First-principles data

r²SCAN gives the (110) face of Zn₄Ag₄Au₅ (I4/m) (7.1 Å thick) a surface energy of 1.07 J/m2.

r2SCAN+D3(BJ)-ATM gives the (001) surface of HfGaAl (P4/nmm) (7.0 Å film) a surface energy of 1.89 J/m2.

HSE06 predicts that the (001) surface of CoNi2 (C2/c) (12.0 Å film) (remark: doubtful: it includes the strain energy of another functional's geometry) has a surface energy of 1.68 J/m2.

PBEsol predicts that the (100) face of Ga₂ZnV (I4̄m2) (7.3 Å thick) (remark: doubtful: the cells may be in different spin or electronic states, so their differences needn't come from the stated change) has a surface energy of 1.95 J/m2.

WC gives the (101) face of RuV₈ (I4/mmm) (5.6 Å thick) (remark: doubtful: it includes the strain energy of another functional's geometry) a surface energy of 3.12 J/m2.

WC predicts that the (100) face of AuAgRb₂H₆ (I4/mmm) (11.7 Å thick) (remark: doubtful: it includes the strain energy of another functional's geometry) has a surface energy of 0.17 J/m2.

PBEsol gives the (010) surface of NaMoO3F (P21/m) (3.7 Å film) a surface energy of 0.27 J/m2.

PBEsol gives the (101̄0) face of Bi₂SnZr₆ (P6̄2m) (13.3 Å thick) a surface energy of 1.46 J/m2.

vdW-DF-cx gives the (112̄0) face of NiPt₂Si₄ (R3̄m) (9.4 Å thick) (remark: doubtful: it includes the strain energy of another functional's geometry) a surface energy of 1.61 J/m2.

r2SCAN+SOC predicts that the (010) face of AlIrLa (Pnma) (6.4 Å thick) (remark: doubtful: it includes the strain energy of another functional's geometry) has a surface energy of 1.27 J/m2.

HISS gives the (010) surface of CuZn3Ga (Cmcm) (17.2 Å film) (remark: doubtful: it includes the strain energy of another functional's geometry) a surface energy of 1.02 J/m2.

r2SCAN+rVV10+SOC predicts that the (010) face of AgW₇ (Cmmm) (11.1 Å thick) (remark: doubtful: it includes the strain energy of another functional's geometry) has a surface energy of 3.47 J/m2.

PBEsol predicts that the (100) surface of stannite Cu2CdSiTe4 (I-42m) (9.1 Å film) (remark: doubtful: the cells may differ in a second way, such as a distortion that only some of them made, so their differences needn't come from the stated change) has a surface energy of 0.66 J/m2.

r2SCAN+rVV10 predicts that the (100) face of In₃Ag₂ (C2/m) (13.5 Å thick) (remark: doubtful: it includes the strain energy of another functional's geometry) has a surface energy of 0.64 J/m2.

r²SCAN gives the (11-20) surface of Pd2CuIn (P3m1) (5.8 Å film) a surface energy of 0.96 J/m2.

HSEsol gives the (001) face of Cu₅Au₆ (Immm) (5.9 Å thick) (remark: doubtful: it includes the strain energy of another functional's geometry) a surface energy of 1.28 J/m2.